TlYS<sub>2</sub> (space group R-3m) | r²SCAN | density: 5.660 g/cm³ | mean distance to the nearest neighbour: 2.877 Å | lattice constant a: 4.018 Å | lattice constant c: 22.49 Å | mean distance from the Y site to its 6 nearest neighbours: 2.756 Å; vs experimental value: a = 4.04, c = 22.47 Å (alpha-NaFeO2 type)
Tl<sub>2</sub>BiSbS<sub>4</sub> (space group C2/m), +3% [100]/[010] shear strain | PBEsol | energy relative to the unstrained cell: 2.716 meV/atom | shear stress: 1.139 GPa
ordered AlP<sub>0.5</sub>As<sub>0.5</sub> (space group R3m), lattice fixed to that of Al<sub>2</sub>PSb | SCAN | theoretical band gap: 1.7 eV
Gd<sub>4</sub>CoIn (space group F-43m) | PBE+U | volume: 27 Å³ per atom
rock-salt AgF (space group Fm-3m), +1.2% uniaxial strain along [001] | LDA | density: 7.667 g/cm³ | mean distance to the nearest neighbour: 2.381 Å | shortest distance from F to its first shell of neighbours: 2.381 Å | longest distance from F to its first shell of neighbours: 2.423 Å | mean transverse strain: -0.532 %; vs experimental value: unstrained AgF (rock salt (B1), Fm-3m): density = 7.076 g/cm³
Mo<sub>6</sub>CaS<sub>8</sub> (space group R-3), -1.6% [0001] uniaxial strain | PBEsol | mean transverse strain: 0.623 %
ordered Hf<sub>0.5</sub>Zr<sub>0.5</sub>N (space group P-6m2) | PBE | density of states within about 0.2 eV of the Fermi level: 0.259 states/eV per atom
ordered Ga<sub>0.25</sub>Al<sub>0.75</sub>Sb (space group Pmm2) | LDA | volume: 27 Å³ per atom
wurtzite boron nitride, (0001) in-plane biaxial strain of -0.75% | PBE+D3(BJ) | static dielectric constant: 7; vs experimental value: unstrained BN (hexagonal, P63/mmc): static permittivity = 4.15 (ceramic, 298 K, hot-pressed, 100 Hz to 100 MHz)
ordered In<sub>0.75</sub>Ga<sub>0.25</sub>Sb (space group P-43m) | PBE | lattice constant a: 6.533 Å | density: 5.368 g/cm³ | mean distance to the nearest neighbour: 2.780 Å
CdI2-type tin(IV) selenide, +0.5% [1-100] uniaxial strain | PBE+D3(BJ) (remark: without LO-TO splitting) | highest zone-center phonon: 240 cm⁻¹
Sc<sub>2</sub>InAlN<sub>4</sub> (space group P3m1) | LDA | electron effective mass: 0.27 electron masses
Cs2AgFeCl6 (space group P4/mmm) | SevenNet-0 (machine-learned potential) (remark: without LO-TO splitting) | highest zone-center phonon: 304 cm⁻¹
Sn<sub>3</sub>Se<sub>2</sub>Te (space group P-3m1), (0001) in-plane biaxial strain of +1.5% | SevenNet-0 (machine-learned potential) | energy relative to the unstrained cell: 1.619 meV/atom | mean in-plane stress, positive in tension: 0.575 GPa
TiWO<sub>5</sub> (space group Amm2), (100) in-plane biaxial strain of -3% | PBE | longest distance from W to its first shell of neighbours: 2.007 Å | strain normal to the (100) plane: 0.392 %
In<sub>3</sub>AlN<sub>2</sub>Sb<sub>2</sub> (space group Cmm2), pressurized to 2 GPa | PBE | density of states within about 0.2 eV of the Fermi level: 0.270 states/eV per atom